Calculated properties

Calculations on a single Bi adatom at an A step (with a square microfacet) of Zn(0001) with PBEsol yield an adatom energy at the step bottom relative to the terrace of -1.058 eV.
With RPBE, we obtain for a single Co adatom at a close-packed step of Rh(100) an adatom energy at the step bottom relative to the terrace of -0.281 eV.